Simulation summary

With DFT (LDA), we obtain for cadmoselite (CdSe) (external pressure of 1 GPa) a calculated direct band gap of 0.462 eV. Experiment gives CdSe (P63mc) at ambient pressure a band gap of 1.7 eV (300 K). Calculations on GaBP2 in P-4m2, no. 115 (-0.5% isotropic strain within the (001) plane) with DFT (LDA) yield a calculated direct band gap of 0.709 eV. With DFT-PBE, we obtain for KSe3Br in R3m a calculated direct band gap of 1.032 eV. Calculations on cubic antiperovskite Ca3NSb (uniaxial strain ∥ [001]: +3.6%, transverse dimensions constant) with DFT-HSE06 yield a calculated direct band gap of 1.056 eV.